Q: What does DD-PBE0 on HSE06 geometries give for In on Hf's site next to Y on Hf's site in monoclinic HfO2 in P21/c (charge -1, spin 1/2, about C1 symmetry, nucleus: O with 2 Hf at 2.14 to 2.18 Å, 1 In at 2.19 Å and 1 Y at 2.32 Å, 2.47 Å from the atom with the most spin) (remark: this charge is never the stable one)?
A: The isotropic hyperfine interaction with the oxygen-17 nucleus is -14.9 MHz, the anisotropic ¹⁷O hyperfine coupling constant b (A∥ = a + 2b) is -16.4 MHz and the net unpaired spin inside the atomic Voronoi polyhedron is 0.096 electrons.